When an O atom (bonded to 2 In, 1 Ga and 1 Zn at 1.85 to 2.19 Å) in InGaZnO4 in the amorphous phase (defect-free quenched configuration #2) is calculated with LAK on r²SCAN geometries (remark: such values missed their lab check; a learned potential made the glass), the C_Q (e²qQ/h) of ¹⁷O is -2.18 MHz.

When an O atom (bonded to 2 In and 2 Zn; 3.40 Å from the defect) at interstitial H (charge -1; as a hydroxyl; nearest metals Ga at 2.3 Å, Zn at 2.5 Å, Zn at 2.5 Å, Zn at 2.5 Å and Ga at 2.6 Å) in amorphous InGaZnO_x (In/Ga/Zn molar ratio 4/2/3) is calculated with HSE06 on r²SCAN geometries (remark: such values missed their lab check; a learned potential made the glass; it may ionize in a larger cell; metals trap two of the electrons, and in HSE06 such forms are almost never as stable as charge +1), the C_Q (e²qQ/h) of ¹⁷O is -2.13 MHz.

We ran LAK on r²SCAN geometries on an O atom (bonded to 2 In and 1 Ga; 3.99 Å from the defect) at interstitial H (charge +1; as a hydroxyl; nearest metals In at 2.5 Å, Ga at 2.6 Å, In at 2.7 Å, In at 2.7 Å and In at 2.8 Å) in amorphous In-Ga-Zn oxide (In:Ga:Zn = 3:1:1) (remark: such values missed their lab check; a learned potential made the glass) and found that its C_Q (e²qQ/h) of ¹⁷O is 2.80 MHz.

We ran DFT (r2SCAN) on an O atom (bonded to 2 In and 1 Ga; 2.85 Å from the defect) at an O vacancy holding one H (charge +1; as H on metal; the missing O was bonded to 1 In and 2 Ga; nearest metals Ga at 1.8 Å, In at 2.3 Å, Ga at 2.7 Å, In at 3.6 Å and In at 3.6 Å) in amorphous InGaZnO_x (In/Ga/Zn molar ratio 4/1/1) (remark: such values missed their lab check; a learned potential made the glass) and found that its C_Q (e²qQ/h) of ¹⁷O is 3.45 MHz and its ηQ is 0.15.

When an O atom (bonded to 3 In; to 4 In without the defect; 2.90 Å from the defect) at interstitial H (charge -1; as a hydroxyl; nearest metals In at 2.4 Å, In at 2.5 Å, In at 2.6 Å, In at 2.8 Å and In at 3.1 Å) in In2O3 in the amorphous phase is calculated with DFT (r2SCAN) (remark: such values missed their lab check; a learned potential made the glass; the structure isn't a minimum in HSE06; metals trap two of the electrons, and in HSE06 such forms are almost never as stable as charge +1; includes a lasting rearrangement of the glass), the C_Q (e²qQ/h) of ¹⁷O is 4.86 MHz and the ηQ is 0.15.

When an O atom (bonded to 1 In, 2 Ga and 1 Zn; 3.55 Å from the defect) at interstitial H (charge -1; as a hydroxyl; nearest metals In at 2.5 Å, Zn at 2.6 Å, Ga at 2.6 Å, In at 2.6 Å and In at 3.0 Å) in amorphous InGaZnO_x (In/Ga/Zn molar ratio 2/1/1) is calculated with HSE06 on r²SCAN geometries (remark: such values missed their lab check; a learned potential made the glass; it may ionize in a larger cell; metals trap two of the electrons, and in HSE06 such forms are almost never as stable as charge +1; includes a lasting rearrangement of the glass), the C_Q (e²qQ/h) of ¹⁷O is 3.42 MHz.

When an O atom (bonded to 2 In and 2 Ga; 2.72 Å from the defect) at an O vacancy (charge +2; the missing O was bonded to 2 In and 2 Ga; nearest metals In at 2.1 Å, Ga at 2.4 Å, Ga at 2.5 Å, In at 2.5 Å and Ga at 3.6 Å) in amorphous oxide of In and Ga in the atomic ratio 1:2 is calculated with DFT (r2SCAN) (remark: such values missed their lab check; a learned potential made the glass), the C_Q (e²qQ/h) of ¹⁷O is 2.68 MHz and the ηQ is 0.47.